Calculated properties

[MACE-MPA-0 (machine-learned potential)] Ni₅Ti₃ (space group Amm2): Voigt–Reuss–Hill shear modulus = 51.08 GPa, Hill-averaged Young's modulus = 138.1 GPa, ω_max(Γ) of the simulation cell = 282.6 cm⁻¹, mixing energy relative to Ti and Ni in the P63/mmc structure = -374.7 meV/atom, isotropic Poisson ratio (VRH) = 0.352, polycrystalline longitudinal sound velocity = 5.575 km/s
[MACE-MPA-0 (machine-learned potential)] TiLi₂KCsSe₄ (space group P2): Voigt–Reuss–Hill shear modulus = 7.85 GPa, Hill-averaged Young's modulus = 20.18 GPa, ω_max(Γ) of the simulation cell = 364.7 cm⁻¹, mixing energy relative to K₂Li₂TiSe₄ and Cs₂Li₂TiSe₄ in the C222 structure = 4.119 meV/atom, isotropic Poisson ratio (VRH) = 0.285, polycrystalline longitudinal sound velocity = 2.820 km/s
[PET-OMat-S+D3(BJ) (machine-learned potential)] As₄Se₃SBr₄ (space group Cm): Voigt–Reuss–Hill shear modulus = 8.70 GPa, Hill-averaged Young's modulus = 23.09 GPa, ω_max(Γ) of the simulation cell = 304.1 cm⁻¹, mixing energy relative to AsSBr and AsSeBr in the P21/m structure = 1.472 meV/atom, isotropic Poisson ratio (VRH) = 0.327
[PET-OMat-S (machine-learned potential)] AgCdHgAlS4 (space group Ama2): Voigt–Reuss–Hill shear modulus = 14.61 GPa, Hill-averaged Young's modulus = 39.74 GPa, ω_max(Γ) of the simulation cell = 396.1 cm⁻¹, mixing energy relative to AgCd₂AlS₄ and AgHg₂AlS₄ in the Ama2 structure = -3.048 meV/atom, isotropic Poisson ratio (VRH) = 0.360, polycrystalline longitudinal sound velocity = 3.677 km/s
[LDA] In2CS (space group P-4m2): Voigt–Reuss–Hill shear modulus = 37.88 GPa, Hill-averaged Young's modulus = 99.58 GPa, second-order elastic constant C11 = 162.8 GPa, second-order elastic constant C12 = 33.70 GPa, second-order elastic constant C13 = 70.00 GPa, second-order elastic constant C33 = 132.4 GPa
[SevenNet-0 (machine-learned potential)] Zn₂OS (space group I4̄2d): Voigt–Reuss–Hill shear modulus = 31.23 GPa, Hill-averaged Young's modulus = 83.09 GPa, second-order elastic constant C11 = 108.9 GPa, second-order elastic constant C12 = 69.46 GPa, second-order elastic constant C13 = 70.38 GPa, second-order elastic constant C33 = 97.12 GPa
[PBEsol] Hg₈Cd₂S₅Se₅ (space group Cm): Voigt–Reuss–Hill shear modulus = 14.79 GPa, Hill-averaged Young's modulus = 40.75 GPa, isotropic Poisson ratio (VRH) = 0.378
[MACE-MPA-0 (machine-learned potential)] Al₈Ir₂W (space group Immm): Voigt–Reuss–Hill shear modulus = 88.12 GPa, Hill-averaged Young's modulus = 225.9 GPa, isotropic Poisson ratio (VRH) = 0.282, polycrystalline longitudinal sound velocity = 6.064 km/s, shear sound speed (polycrystalline) = 3.342 km/s, Debye temperature from elastic wave velocities = 449.6 K
[PET-OMat-S (machine-learned potential)] Zn₄AgCu₃Hf₄Mg₄ (space group P4̄3m): Voigt–Reuss–Hill shear modulus = 47.83 GPa, Hill-averaged Young's modulus = 122.6 GPa, ω_max(Γ) of the simulation cell = 274.3 cm⁻¹, mixing energy relative to MgHfCuZn and MgHfAgZn in the F4̄3m structure = 1.379 meV/atom, isotropic Poisson ratio (VRH) = 0.282, polycrystalline longitudinal sound velocity = 4.343 km/s
[EAM (force field)] CoPtNi2 (space group P4/mmm): Voigt–Reuss–Hill shear modulus = 63.51 GPa, Hill-averaged Young's modulus = 172.6 GPa, second-order elastic constant C11 = 251.5 GPa, second-order elastic constant C12 = 183.4 GPa, second-order elastic constant C13 = 180.3 GPa, second-order elastic constant C33 = 244.2 GPa
[PET-OMAD-S (machine-learned potential)] Au₂AgPd₄ (space group C2/c): Voigt–Reuss–Hill shear modulus = 45.01 GPa, Hill-averaged Young's modulus = 124.0 GPa, ω_max(Γ) of the simulation cell = 204.2 cm⁻¹, mixing energy relative to Pd₄Au₃ and Pd₄Ag₃ in the Immm structure = -4.343 meV/atom, isotropic Poisson ratio (VRH) = 0.378, polycrystalline longitudinal sound velocity = 4.017 km/s
[PET-OMat-S (machine-learned potential)] Zn₂CaSrSi₂ (space group P3̄m1): Voigt–Reuss–Hill shear modulus = 39.29 GPa, Hill-averaged Young's modulus = 93.80 GPa, second-order elastic constant C11 = 136.8 GPa, second-order elastic constant C12 = 22.05 GPa, second-order elastic constant C13 = 30.10 GPa, second-order elastic constant C33 = 56.20 GPa
[PET-OMAD-S+D3(BJ) (machine-learned potential)] Rh₂P₂SeS (space group P2₁): Voigt–Reuss–Hill shear modulus = 102.5 GPa, Hill-averaged Young's modulus = 257.0 GPa, ω_max(Γ) of the simulation cell = 431.1 cm⁻¹, mixing energy relative to RhPSe and RhPS in the P213 structure = 13.73 meV/atom, isotropic Poisson ratio (VRH) = 0.254, polycrystalline longitudinal sound velocity = 6.663 km/s
[PET-OMat-S (machine-learned potential)] Zn₂AuY₃ (space group P4/mmm): Voigt–Reuss–Hill shear modulus = 32.67 GPa, Hill-averaged Young's modulus = 83.67 GPa, second-order elastic constant C11 = 97.13 GPa, second-order elastic constant C12 = 49.28 GPa, second-order elastic constant C13 = 45.54 GPa, second-order elastic constant C33 = 96.69 GPa
[PET-OMAD-S (machine-learned potential)] Pd₄ScAs₂ (space group P4₂/mnm): Voigt–Reuss–Hill shear modulus = 21.09 GPa, Hill-averaged Young's modulus = 60.29 GPa, second-order elastic constant C11 = 155.0 GPa, second-order elastic constant C12 = 137.0 GPa, second-order elastic constant C13 = 134.4 GPa, second-order elastic constant C33 = 158.4 GPa
[PET-OMat-S (machine-learned potential)] Ni₂TiHf₂ (space group Immm): Voigt–Reuss–Hill shear modulus = 31.36 GPa, Hill-averaged Young's modulus = 87.28 GPa, isotropic Poisson ratio (VRH) = 0.392, polycrystalline longitudinal sound velocity = 4.105 km/s, shear sound speed (polycrystalline) = 1.732 km/s, Debye temperature from elastic wave velocities = 228.6 K